Computed values

## AuGa2, (111)-cut slab, about 7 Å thick, with aluminum in place of the outermost gallium
PBEsol+SOC results
density of electronic states g(E) within roughly 0.2 eV on either side of the Fermi level: 0.416 states/eV per atom

## TiReSi in P-62m, (10-10) surface, 7.8 Å film
GGA-PBEsol results
density of electronic states g(E) within roughly 0.2 eV on either side of the Fermi level: 0.767 states/eV per atom

## MgAl2Si2, (11-20) film, about 8 Å thick (on the ordered crystal's own axes), with Sn for the outermost Al
GGA-PBE results
density of electronic states g(E) within roughly 0.2 eV on either side of the Fermi level: 0.295 states/eV per atom

## LiGa3 in Pm-3m
SCAN results
density of electronic states g(E) within roughly 0.2 eV on either side of the Fermi level: 0.310 states/eV per atom
mean Fermi speed: 13.51 10⁵ m/s

## TaNb2N3 (10-10) surface in P-62m, 8.9 Å thick film
r2SCAN+rVV10 results
density of electronic states g(E) within roughly 0.2 eV on either side of the Fermi level: 0.287 states/eV per atom

## Ba-122 (BaFe2As2), (100) surface plane, 7.8 Å thick film
GGA-PBEsol results
density of electronic states g(E) within roughly 0.2 eV on either side of the Fermi level: 0.776 states/eV per atom
spin polarization near the Fermi level: -40.33 %
highest spin moment of any atom: 1.761 Bohr magnetons

## δ-HfN (001) surface, 9.0 Å thick film
LDA (VWN) results
density of electronic states g(E) within roughly 0.2 eV on either side of the Fermi level: 0.441 states/eV per atom

## Ti2SiGe3 (001) surface in P2/c, 4.3 Å thick film
GGA-PBEsol results
density of electronic states g(E) within roughly 0.2 eV on either side of the Fermi level: 0.728 states/eV per atom

## Ba2GeSi (010) surface in Amm2, 10.0 Å thick film
GGA-PBEsol results
density of electronic states g(E) within roughly 0.2 eV on either side of the Fermi level: 0.751 states/eV per atom

## PtCrSb2 in P-3m1
GGA-PBE results
density of electronic states g(E) within roughly 0.2 eV on either side of the Fermi level: 0.565 states/eV per atom
mean Fermi speed: 5.328 10⁵ m/s
spin polarization near the Fermi level: -1.97 %
highest spin moment of any atom: 3.605 Bohr magnetons

## ZrWC2 (11-20) surface in P-6m2, 4.6 Å thick film
DFT-LDA results
density of electronic states g(E) within roughly 0.2 eV on either side of the Fermi level: 0.711 states/eV per atom

## SrAl4 (100) surface in I4/mmm, 13.2 Å thick film
r2SCAN+D4 results
density of electronic states g(E) within roughly 0.2 eV on either side of the Fermi level: 0.267 states/eV per atom